formula & space group & case & theory & remark & result \\
\hline
tetragonal ordered Zn$_{0.5}$Cd$_{0.25}$Hg$_{0.25}$Se & I-42m, #121 & - & DFT (r2SCAN) & - & electron effective mass 0.08 m₀ \\
hexagonal AgCuAl$_{2}$ & P6$_{3}$mc, #186 & at the lattice parameters of IrCuAl$_{2}$ & DFT (r2SCAN) & - & mean density of states in a window of roughly ±0.2 eV centred on E$_{F}$ 0.196 states/eV per atom \\
L12 TiIr$_{3}$ & - & biaxially strained by +1% in the (111) plane & DFT (PBEsol) & - & mean density of states in a window of roughly ±0.2 eV centred on E$_{F}$ 0.686 states/eV per atom; avg. Fermi velocity v$_{F}$ 4.800 10⁵ m/s; total energy per atom referenced to zero strain 6.403 meV atom⁻¹; direction-averaged in-plane stress σ$_{ip}$ (positive for tension) 7.046 GPa \\
orthorhombic ordered Ga$_{2}$S$_{2}$Te$_{0.5}$Se$_{0.5}$ & Imm2, #44 & - & LAK & - & electron effective mass 0.46 m₀ \\
triclinic BeAl$_{2}$Te$_{3}$Se & P1, #1 & uniaxial [100] strain of +1.5% & HISS & - & computed band gap 2.71 eV \\
NiAs-type BaO & P6$_{3}$/mmc, #194 & uniaxial [1-100] strain of +1.2% & WC & - & atomic volume 20.3 Å^3/atom \\
monoclinic Cs$_{2}$AuInH$_{6}$ & Cm, #8 & - & DFT (PBEsol) & - & atomic volume 20.3 Å^3/atom \\
Al3NiPt4 & I4/mmm & - & EAM (force field) & doubtful: it relaxed to a cell whose proportions differ from the given one's by over 8% & atomic volume 14.5 Å^3/atom \\
orthorhombic GaAl$_{5}$As$_{6}$ & C222, #21 & - & PET-MAD-S 1.6+D3(BJ) (machine-learned potential) & - & atomic volume 22.6 Å^3/atom \\
Mo4CoSi & I422 & - & DFT (r2SCAN) & - & ρ(300 K) 93.6 μΩ-cm \\
TaNb2Au6Ga3 & Cmmm & - & DFT (PBEsol) & - & mean density of states in a window of roughly ±0.4 eV centred on E$_{F}$ 0.512 states/eV per atom; frequency of the highest optical mode at Γ in the computed cell 199.2 cm-1; E$_{mix}$ (ref. NbAu$_{2}$Ga and TaAu$_{2}$Ga, both P4/mmm) -0.923 meV atom⁻¹ \\
monoclinic Se & C2/m, #12 & P = 1 GPa & HSE06+D3(BJ) & doubtful: it relaxed to a cell whose proportions differ from the given one's by over 8% & minimum optical phonon frequency ω$_{min}$ at the Γ point (imaginary modes negative) 109.9 cm-1 \\
trigonal Cd$_{3}$Zn$_{3}$S$_{2}$Se$_{4}$ & P3m1, #156 & uniaxial [1-100] strain of -1.6% & hybrid DFT (HSE06) & - & length of lattice vector a 4.071 angstrom; c 20.44 angstrom; calculated density 5.112 g/cm³; mean nearest-neighbor separation 2.474 angstrom; shortest bond length from Cd to its first coordination sphere 2.530 angstrom; distance from cadmium to the furthest atom in its first coordination sphere 2.654 angstrom \\
rhombohedral CaSnSe$_{2}$ & R-3m, #166 & - & BEEF-vdW & - & electron effective mass 0.22 m₀ \\
rhombohedral ordered CdS$_{0.4}$Se$_{0.4}$Te$_{0.2}$ & R3m, #160 & - & DFT (r2SCAN) & - & formation enthalpy -0.62 eV atom⁻¹ \\
tetragonal CuAlCl$_{4}$ & I-4, #82 & - & hybrid DFT (HSE06) & - & minimum optical phonon frequency ω$_{min}$ at the Γ point (imaginary modes negative) 47.86 cm-1 \\
hexagonal Mn$_{3}$Si & P6$_{3}$/mmc, #194 & - & DFT (r2SCAN) & not the ground state; doubtful; without LO-TO splitting & highest-frequency Γ mode without LO–TO splitting 318 cm-1 \\
monoclinic KLaTi$_{2}$O$_{6}$ & C2/m, #12 & - & r2SCAN+D3(BJ)-ATM & - & minimum optical phonon frequency ω$_{min}$ at the Γ point (imaginary modes negative) 34.57 cm-1; average high-frequency dielectric constant 3.497; polarization-averaged long-wavelength refractive index 1.870 \\
tetragonal MnZn$_{2}$CoSe$_{4}$ & P-42m, #111 & +1.5% [001] uniaxial strain, lateral dimensions fixed & DFT (PBEsol) & doubtful & minimum optical phonon frequency ω$_{min}$ at the Γ point (imaginary modes negative) 58.29 cm-1 \\
tetragonal LaPbO$_{2}$Br & I4mm, #107 & - & DFT (r2SCAN) & - & atomic volume 22.3 Å^3/atom \\
orthorhombic ordered Hf$_{0.5}$Zr$_{0.5}$O$_{2}$ & Pmmn, #59 & 2/2 superlattice & hybrid DFT (HSE06) & - & computed band gap 5.90 eV \\
tetragonal Ru$_{6}$ZnSi & P4/mmm, #123 & - & PET-OMat-S (machine-learned potential) & - & VRH shear modulus G 71.51 GPa; modulus of elasticity (Hill average) 195.5 GPa; elastic constant C$_{11}$ 302.7 GPa; elastic constant C$_{12}$ 248.2 GPa; elastic constant C$_{13}$ 187.4 GPa; elastic constant C$_{33}$ 350.6 GPa \\
rhombohedral Ba$_{3}$La$_{2}$Y$_{2}$O$_{9}$ & R3, #146 & - & MACE-MPA-0 (machine-learned potential) & - & bulk modulus K 92 GPa \\
tetragonal Cs$_{2}$TlVSe$_{4}$ & I-42m, #121 & - & mBEEF & - & formation enthalpy -0.99 eV atom⁻¹ \\